DFT results

Calculations on Rb3TeF in Pm-3m (+3% biaxial strain in the (001) plane) with HSE06 yield a lowest zone-center optical phonon frequency (negative if imaginary) of 38.70 cm^-1.
With PBEsol+SOC, we obtain for the Zn-Nb-Cu compound ZnNbCu4 in No. 216 a DOS within ~0.2 eV of EF of 0.846 states/eV per atom.
With HSE06, we obtain for the Mg-Ag-Zn-Hg compound Mg2AgZn2Hg in No. 12 a mean atomic volume of 18.6 Å³ per atom.
Calculations on the Ti-Ru compound TiRu2 in No. 227 with WC yield a mean atomic volume of 15.1 Å³ per atom.
Calculations on Na2SrSiO4 in No. 121 with DD-RSH-CAM yield a calculated Eg^dir of 8.273 eV.
With LDA, we obtain for Cu2InBSe4 in No. 82 a mean atomic volume of 19.5 Å³ per atom.
Calculations on Ca4Ta2O9 in P63/m with SevenNet-l3i5 (machine-learned potential) yield an elastic stiffness constant C44 of 39.22 GPa, a Poisson's ratio (Hill) of 0.296, a polycrystalline longitudinal sound velocity of 5.577 km/s, a vt (polycrystal) of 3.001 km/s and a Debye temperature from elastic constants of 410.9 K.
Calculations on magnesium sulfide (MgS2) in No. 205 with LDA (remark: doubtful: it includes the strain energy of another functional's geometry) yield an E_f of -1.08 eV per atom.